isolated neutral Ne–Se atom pair, for the lowest state found, signed by the polarity of the selenium end by scalar-relativistic r2SCAN => dipole moment function μ(R) at R = 0.15 Å 0.16 D, dipole moment function μ(R) at R = 0.2 Å -0.22 D, dipole moment function μ(R) at R = 0.25 Å -4.82 D, dipole moment function μ(R) at R = 0.3 Å -3.68 D, dipole moment function μ(R) at R = 0.35 Å -2.06 D, dipole moment function μ(R) at R = 0.4 Å -0.46 D
gaseous MoO(OSi(OSiH3)3)(OH)Br2 by ωB97X-D3(BJ) => μ 2.65 D
gaseous Si(NH2)(NMe2)3, name: aminotris(dimethylamino)silane by ωB97M-V without VV10//ωB97X-D3(BJ) => dipole moment μ 0.55 D
gaseous In(O2CH)2, name: bis(formato)indium by ωB97M-V without VV10//ωB97X-D3(BJ) => dipole moment μ 0.55 D
isolated neutral Zr–Te atom pair, for the lowest state found, signed by the polarity of the tellurium end by scalar-relativistic r2SCAN => dipole moment function μ(R) at R = 0.35 Å -3.56 D, dipole moment function μ(R) at R = 0.4 Å 0.77 D, dipole moment function μ(R) at R = 0.45 Å -0.89 D, dipole moment function μ(R) at R = 0.5 Å -3.46 D, dipole moment function μ(R) at R = 0.6 Å -4.22 D, dipole moment function μ(R) at R = 0.7 Å -3.67 D
gaseous IrCp(CO)(SMe2), name: carbonyl(cyclopentadienyl)(dimethyl sulfide)iridium by ωB97M-V without VV10//ωB97X-D3(BJ) => dipole moment μ 2.85 D
isolated neutral Li–W atom pair, for the lowest state found, signed by the polarity of the tungsten end by scalar-relativistic r2SCAN => dipole moment function μ(R) at R = 0.9 Å 1.83 D, dipole moment function μ(R) at R = 1 Å 1.53 D, dipole moment function μ(R) at R = 1.1 Å 1.10 D, dipole moment function μ(R) at R = 1.2 Å 0.59 D, dipole moment function μ(R) at R = 1.3 Å -0.01 D, dipole moment function μ(R) at R = 1.4 Å -0.65 D
gaseous RhCl2, name: rhodium dichloride by ωB97M-V without VV10//ωB97X-D3(BJ) => dipole moment μ 0.00 D